Calculated properties

| Formula | Space group | Case | Functional | Volume [Å³/atom] |
|---|---|---|---|---|
| GaSnC2 | R-3m | at 7.5 GPa | SevenNet-l3i5 (machine-learned potential) | 12 |